As2 Br1 Ca4 I1 (space group No. 166), constrained to the Sr4As2BrI lattice / r2SCAN0+SOC / calculated band gap: 3.15 eV
O$_{6}$Sc$_{2}$SnZn (space group #146), -2% uniaxial strain along [0001] / PBEsol / energy relative to the unstrained cell: 2.536 meV/atom / uniaxial stress, positive in tension: -3.490 GPa